Formula; Symmetry; Case; Method; Isotropic part of the nitrogen-14 hyperfine tensor [MHz]; ¹⁴N anisotropic hyperfine constant b (A∥ = a + 2b) [MHz]; ¹⁴N quadrupole coupling constant e²qQ/h [MHz]; ∫(ρ↑ − ρ↓) dV over the atom's Voronoi cell [electrons]
wurtzite AlN; P63mc; Ca on Al's site next to Hf on Al's site, charge -1, spin 1/2, about C1 symmetry, nucleus: N with 4 Al at 1.87 to 1.90 Å, 3.59 Å from the atom with the most spin; PBEsol on HSE06 geometries; 22.2; 1.18; -0.27; 0.038